Simulation summary

orthorhombic NiAl$_3$ (nickel trialuminide) [#62], cementite-type structure, axes c < a < b, in shear on (010) along [100], other stresses relaxed
functional: r2SCAN meta-GGA
Cauchy shear stress at 21% shear strain: 11.8 GPa
Cauchy shear stress at 22.8% shear strain: 11.7 GPa
Cauchy shear stress at 24.5% shear strain: 11.0 GPa

orthorhombic PtSi (platinum silicide) [#62], MnP-type structure, axes b < a < c, in shear on (010) along [100], other stresses relaxed
functional: RPBE
remark: in r2SCAN the structure is unstable, or nearly so, even before it's strained; the structure may change to another form before the highest stress; past the peak, where the crystal may have given way
Cauchy shear stress at 40.2% shear strain: 4.32 GPa

PtAl2 [Fm-3m], fluorite-type structure, in shear on (001) along [110], other stresses relaxed
functional: r2SCAN meta-GGA
remark: past the first instability in r2SCAN
Cauchy shear stress at 31.5% shear strain: 11.4 GPa
Cauchy shear stress at 35% shear strain: 13.5 GPa
Cauchy shear stress at 38.5% shear strain: 15.5 GPa
Cauchy shear stress at 42% shear strain: 17.1 GPa
Cauchy shear stress at 42.9% shear strain: 17.1 GPa

hexagonal Ti$_2$AlN [#194], MAX-phase structure, in shear on (10-10) along [-12-10], other stresses relaxed
functional: r2SCAN meta-GGA
Cauchy shear stress at 1.4% shear strain: 1.85 GPa
Cauchy shear stress at 3.5% shear strain: 4.60 GPa
Cauchy shear stress at 7% shear strain: 8.98 GPa
Cauchy shear stress at 10.5% shear strain: 12.8 GPa
Cauchy shear stress at 14% shear strain: 16.1 GPa
Cauchy shear stress at 17.5% shear strain: 19.1 GPa

hexagonal CrSi$_2$ (chromium disilicide) [#180], C40 structure, in shear on (11-21) along [1-100], other stresses relaxed
functional: DFT (PBEsol)
Cauchy shear stress at 21% shear strain: 24.4 GPa
Cauchy shear stress at 24.5% shear strain: 23.7 GPa

tetragonal NbAl$_3$ (niobium trialuminide) [#139], D022 structure, in shear on (001) along [010], other stresses relaxed
functional: RPBE
remark: past the first instability in r2SCAN
Cauchy shear stress at 24.5% shear strain: 17.0 GPa
Cauchy shear stress at 28% shear strain: 17.6 GPa
Cauchy shear stress at 31.5% shear strain: 17.7 GPa
Cauchy shear stress at 35% shear strain: 17.2 GPa